First-principles data

reaction Ta(NH2)Cp(CO)2* → TaCp(CO)2* + NH2* on N-terminated ε-TaN(10-11)
functional: rev-vdW-DF2
remark: further bonds break past the saddle
length of the breaking Ta-N bond in the transition state: 2.98 angstrom
magnitude of the imaginary vibrational wavenumber at the saddle point, slab kept rigid: 163 1/cm
net Bader charge of the adsorbate at the transition state: -1.69 e
ZPE(TS) − ZPE(reactant state): -0.05 eV